Simulation summary

wurtzite AlN (P63mc), Na on Al's site, charge 0, spin 1, about Cs symmetry, nucleus: Al with 4 N at 1.87 to 1.89 Å, 1.89 Å from the atom with the most spin, mean of 2 alike
functional: HSE
remark: the isotropic part lacks core polarization
isotropic ²⁷Al HFCC: -13.9 MHz
²⁷Al anisotropic hyperfine constant b (A∥ = a + 2b): 0.47 MHz

sapphire (Al$_2$O$_3$), Be$_{\mathrm{Al}}$, charge +1, spin 1, about C1 symmetry, nucleus: Al with 6 O at 1.83 to 1.99 Å, 1.87 Å from the atom with the most spin
functional: HSE
remark: the isotropic part lacks core polarization
isotropic ²⁷Al HFCC: -13.4 MHz
²⁷Al anisotropic hyperfine constant b (A∥ = a + 2b): 0.66 MHz